Simulation summary

compound & space group & functional & remark & result \\
\hline
GdNaSSe & R3m, #160 & SevenNet-0 (machine-learned potential) & - & c$_{44}$ 16.93 GPa \\
ordered Sc$_{0.8}$In$_{0.2}$N & I4/m, #87 & PET-OMat-S (machine-learned potential) & - & c$_{44}$ 143.9 GPa; Hill-averaged Poisson ratio 0.215; polycrystalline longitudinal sound velocity 8.336 km s⁻¹; speed of sound (shear waves, polycrystal) 5.024 km s⁻¹; elastic-constant Debye temperature T$_{D}$ 725.9 K \\
Na2LiSn & P63/mmc & PET-OMat-S (machine-learned potential) & - & c$_{44}$ 9.96 GPa \\
MoNi & P4/nmm & EAM (force field) & doubtful: it relaxed to a cell whose proportions differ from the given one's by over 8% & c$_{44}$ 93.43 GPa; Hill-averaged Poisson ratio 0.286; polycrystalline longitudinal sound velocity 5.271 km s⁻¹; speed of sound (shear waves, polycrystal) 2.883 km s⁻¹; elastic-constant Debye temperature T$_{D}$ 398.9 K \\
MoZrN$_{2}$ & P$\bar{6}$m2, #187 & PET-OMat-S (machine-learned potential) & - & c$_{44}$ 118.8 GPa \\
ZnHgMgTe$_{3}$ & P3m1, #156 & PET-OMat-S (machine-learned potential) & - & c$_{44}$ 12.95 GPa; Hill-averaged Poisson ratio 0.325; polycrystalline longitudinal sound velocity 3.171 km s⁻¹; speed of sound (shear waves, polycrystal) 1.616 km s⁻¹; elastic-constant Debye temperature T$_{D}$ 167.1 K \\
Pd$_{5}$Co$_{9}$ & P3m1, #156 & EAM (force field) & - & c$_{44}$ 51.09 GPa \\
LaSiGeNbO$_{8}$ & I$\bar{4}$m2, #119 & r²SCAN & - & c$_{44}$ 30.13 GPa; energy of mixing ΔE$_{mix}$ (reference states: LaSi$_{2}$NbO$_{8}$ and LaGe$_{2}$NbO$_{8}$, both in space group I$\bar{4}$m2) 13.98 meV atom⁻¹; Hill-averaged Poisson ratio 0.363; polycrystalline longitudinal sound velocity 6.873 km s⁻¹; speed of sound (shear waves, polycrystal) 3.184 km s⁻¹; elastic-constant Debye temperature T$_{D}$ 461.6 K \\
Ga$_{2}$S$_{3}$ (gallium(III) sulfide) & R$\bar{3}$c, #167 & PET-OMat-S (machine-learned potential) & - & c$_{44}$ 11.54 GPa; Hill-averaged Poisson ratio 0.374; polycrystalline longitudinal sound velocity 5.207 km s⁻¹; speed of sound (shear waves, polycrystal) 2.338 km s⁻¹; elastic-constant Debye temperature T$_{D}$ 295.5 K \\
CdNiCoGe & P4mm, #99 & MACE-MPA-0 (machine-learned potential) & - & c$_{44}$ 60.54 GPa; Hill-averaged Poisson ratio 0.334; polycrystalline longitudinal sound velocity 4.639 km s⁻¹; speed of sound (shear waves, polycrystal) 2.317 km s⁻¹; elastic-constant Debye temperature T$_{D}$ 323.0 K \\
chalcopyrite CdSiAs2 & I-42d & SevenNet-0 (machine-learned potential) & - & c$_{44}$ 21.42 GPa; Hill-averaged Poisson ratio 0.363; polycrystalline longitudinal sound velocity 4.105 km s⁻¹; speed of sound (shear waves, polycrystal) 1.902 km s⁻¹; elastic-constant Debye temperature T$_{D}$ 218.0 K \\
ordered InP$_{0.5}$As$_{0.5}$ & I$\bar{4}$2d, #122 & PET-OMAD-S (machine-learned potential) & - & c$_{44}$ 38.96 GPa \\